DFT (r2SCAN) gives ordered Rb₀.₅K₀.₅NO₃ (#160) a volume of 16.3 Å³ per atom.